Calculated properties

Calculations on the (100) surface plane of MnP-type NiSi (film 10.3 angstroms in thickness) with DFT-PBEsol yield a N(E) within ~0.2 eV of EF of 0.414 states/eV per atom. With DFT-PBE, we obtain for a neutral Cu interstitial in In5AlN2Sb4 (Pm) (24-atom cell) a N(E) within ~0.4 eV of EF of 0.219 states/eV per atom.